Calculated properties

[HSE06] adjacent substitutional niobium (on the molybdenum site) and phosphorus (on the sulfur site) in free-standing monolayer 2H-MoS₂ (remark: not checked against measurements): E_bind for neutral pair from neutral constituents (energy released on pairing) = -0.04 eV
[r2SCAN+rVV10] O on B's site beside O on N's site in free-standing monolayer h-BN (remark: the same atoms are lower as another defect; depends on the cell's size; not checked against measurements): E_bind for neutral pair from neutral constituents (energy released on pairing) = 5.86 eV
[HSE06] Co on Mo's site beside a vacancy of Te in free-standing monolayer 2H-MoTe2 (remark: not checked against measurements): E_bind for neutral pair from neutral constituents (energy released on pairing) = 1.47 eV